ScLaS₃ (Pnma), hole transport by r2SCAN+SOC -> Seebeck coefficient at 300 K (doping 1e+18 per cm³) 436 μV/K, Seebeck coefficient at 300 K (doping 1e+19 per cm³) 245 μV/K, Seebeck coefficient at 300 K (doping 1e+20 per cm³) 97 μV/K, Seebeck coefficient at 300 K (doping 1e+21 per cm³) 51 μV/K